formula	space group	system	method	remark	result
CH₃CH₂CH₂* → CH₃CHCH₂* + H* on the Al-terminated θ-CuAl₂(001) surface	-	-	RPBE//rev-vdW-DF2	-	activation barrier from the adsorbed reactant 1.20 eV
a-SiO₂ with an OH site density of 4.1 sites/nm²	-	reaction O-H* + Ru(tmm)(CO)3 → O-Ru(CO)3(tmm·H)* (Ru(tmm)(CO)3 = tricarbonyl(trimethylenemethane)ruthenium) at a full inhibitor layer of (3-aminopropyl)triethoxysilane (bound by APTES + H* → SiC7H18NO2* + C2H6O; 1.4 per nm²), 1.45 nm² cell	optB88-vdW//r2SCAN+rVV10	not checked against measurements; an unconfirmed saddle; one patch of a glass that a learned potential made; the slab has a lower form	transition-state energy (relative to the separated reactants) 1.16 eV; activation barrier (from the adsorbed state) 1.98 eV; shift of the transition-state energy by the inhibitor (inhibited less uninhibited surface, each at its best site) 1.26 eV
gas-phase reaction CH3CHNH → CH3CHN + H	-	-	r2SCAN+rVV10//PBE0-D3(BJ)	-	reaction enthalpy at 298 K 356.8 kJ/mol
melt-quenched amorphous InGaZnO₄ (quench rate 3 K/ps)	-	O atom (bonded to 1 In and 2 Ga; 3.20 Å from the defect) at an O vacancy (charge 0; the missing O was bonded to 2 Ga and 2 Zn; nearest metals Ga at 1.5 Å, Zn at 1.8 Å, Zn at 1.9 Å, Ga at 2.4 Å and Zn at 3.5 Å)	LAK on r2SCAN geometries	such values missed their lab check; a learned potential made the glass	quadrupole coupling C_Q of ¹⁷O 4.61 MHz
CH₃C(C)CH* on Si-terminated Mo₅Si₃(110)	-	-	rev-vdW-DF2	-	net Bader charge on the adsorbate -1.94 e; work function change on adsorption (one adsorbate per 1.01 nm²) -0.54 eV; highest harmonic wavenumber of the adsorbate 3025 cm-1
NaSn₂As₂	R3̄m	r2SCAN structure	r2SCAN + spin-orbit coupling + Boltzmann transport with a constant mean free path	the same calculation in r2SCAN missed its lab check; without dispersion, so weakly bound layers or chains may lie too far apart; the mean Hall coefficient's sign depends on the scattering that is assumed; so anisotropic that a polycrystal's value can lie far from the mean	ordinary weak-field Hall coefficient at 295 K (negative if electron-like) (field along a) 7.47 ×10⁻¹⁰ m³/C; ordinary weak-field Hall coefficient at 295 K (negative if electron-like) (field along c) 2.22 ×10⁻¹⁰ m³/C; ordinary weak-field Hall coefficient at 295 K (negative if electron-like) (averaged over directions) 5.72 ×10⁻¹⁰ m³/C
amorphous HfOF₂ model	-	ligand transfer F* + SiCl4 → Cl* + SiFCl3, which hands Cl to a top Hf atom (originally bonded to 6 F), 1.39 nm² cell	r2SCAN+rVV10	not checked against measurements; one site of one small amorphous model	adsorption energy before reaction (negative if bound) -0.71 eV; reaction energy (from the separated reactants to the separated products) -0.15 eV; reaction energy (from the separated reactants to the adsorbed products, before desorption) -0.54 eV; desorption energy of the gaseous product 0.40 eV; reaction energy (from the separated reactants to the separated products, in the surface's lowest form found) -0.28 eV
titanium disilicide	Fddd	interstitial fluorine, another low site, F next to 2 Si and 1 Ti, host Si displaced off the lattice sites, 1.14 Å from the nearest ideal Si site	r2SCAN+rVV10 on rescaled r2SCAN geometries	not checked against measurements	relative energy (above r2SCAN's most stable site, which has F next to 1 Si and 2 Ti, host Si displaced off the lattice sites; without zero-point energy) -0.01 eV